Computed values

Formula; Symmetry; Case; Method; Average volume per atom [A^3/atom]
CsK2InBr4; I4/mmm; at 1 GPa; DFT (PBEsol); 36.2
Li7Ga; P-1; -; DFT (PBEsol); 17.4
C6H8Al2O4; P-1; +2% uniaxial strain along [001]; rVV10; 9.9
IrRhZnGa; F-43m; -; PET-OMat-S (machine-learned potential); 13.9
YPdAu4; R3m; -; HSE06 hybrid DFT; 19.0
MgHfNi4; F-43m; -; DFT-LDA; 12.4
K2CdSiTe4; Fmm2; -; HSE06 hybrid DFT; 33.8
chromium diarsenide; P63/mmc; -; DFT (PBEsol); 16.7
CaPdP; P63/mmc; +1% biaxial strain in the (10-10) plane; r2SCAN meta-GGA; 20.2
MnAlSi; Pnma; -; HSE06 hybrid DFT; 11.7
Sr2In6Ga; P-3m1; -; DFT (PBEsol); 26.5
ordered Cd0.375Zn0.625S0.5Se0.5; P3m1; at 6 GPa; r2SCAN meta-GGA; 21.5